Calculated properties

Task: estimate the r²SCAN-L result for VSn (P6/mmm).
Answer: density of states within about 0.4 eV of the Fermi level 0.762 states/eV per atom

Q: What does LDA give for CaIrPtSiGe (Pmm2) (superlattice with 1/1 periodicity)?
A: The density of states within about 0.4 eV of the Fermi level is 0.365 states/eV per atom.

Task: estimate the optB88-vdW result for HfGe (Pnma).
Answer: density of states within about 0.4 eV of the Fermi level 0.293 states/eV per atom

Task: estimate the PBEsol result for Hf3Al (Pmmn).
Answer: density of states within about 0.4 eV of the Fermi level 0.800 states/eV per atom

Q: What does PBEsol give for Cd2OTe (I-42d)?
A: The density of states within about 0.4 eV of the Fermi level is 0.202 states/eV per atom.

Q: What does r²SCAN give for ScIr3B2 (P6/mmm)?
A: The density of states within about 0.4 eV of the Fermi level is 0.368 states/eV per atom.

Task: estimate the WC result for SrMgCoGa2 (P4/mmm).
Answer: density of states within about 0.4 eV of the Fermi level 0.590 states/eV per atom

Q: What does HSE06 give for MgSc2O (R-3m)?
A: The density of states within about 0.4 eV of the Fermi level is 0.462 states/eV per atom.

Task: estimate the r²SCAN result for Y2Ag2SiGe (P-6m2) (superlattice with 1/1 periodicity).
Answer: density of states within about 0.4 eV of the Fermi level 0.327 states/eV per atom

Task: estimate the PBEsol result for Co4Pt2Cu3Ni3 (Pmc21) (superlattice with 2/2 periodicity).
Answer: density of states within about 0.4 eV of the Fermi level 1.099 states/eV per atom, spin polarisation near the Fermi level -61.66 % and largest spin moment on one atom 1.741 μB

Task: estimate the PBEsol result for ZnCdSb2P2 (Pm) (1 + 1 superlattice).
Answer: density of states within about 0.4 eV of the Fermi level 0.340 states/eV per atom

Task: estimate the PBEsol result for SrCuSi2 (Cmcm).
Answer: density of states within about 0.4 eV of the Fermi level 0.347 states/eV per atom

Q: What does r²SCAN give for CuPdAu2Ni2Sn4 (P3m1) (2 + 2 superlattice)?
A: The density of states within about 0.4 eV of the Fermi level is 0.339 states/eV per atom.

Q: What does PBEsol+SOC give for Ta3Ti3WIr5 (Cmmm) (superlattice with 2/2 periodicity)?
A: The density of states within about 0.4 eV of the Fermi level is 0.748 states/eV per atom.

Task: estimate the PBEsol result for Ta2AsP (Imm2) (superlattice with 3/3 periodicity).
Answer: density of states within about 0.4 eV of the Fermi level 0.198 states/eV per atom

Task: estimate the AM05 result for ZrNb2N (P4/nmm).
Answer: density of states within about 0.4 eV of the Fermi level 0.798 states/eV per atom